First-principles data

crystal	space group	system	theory	E_f [eV]
magnesium cadmium mercury sulfide MgCd₄HgS₆	No. 8	neutral V_S center (site 2 of 6), 36-atom cell, from the pure elements	HSE06	3.19